Simulation summary

compound	symmetry	functional	mass per unit volume [g/cc]
Ba2O12Pt3Sn	Cm	DFT (r2SCAN)	7.54